First-principles data

Zr5BSn3 in P63/mcm, hexagonal, indium replacing tin, 1 out of 12
functional: DFT-HSE06
density of states within about 0.4 eV of the Fermi level: 0.513 states/eV per atom

GeB2O3F2 in Cm
functional: r2SCAN+rVV10
volume: 9.5 Å³/atom